DFT results

When H|Ge1Si1|H at −2.5% strain with 16.5×10¹² holes per cm² is calculated with VASP (PBE, rigid bands), the Stark shift of the gap is 62 meV.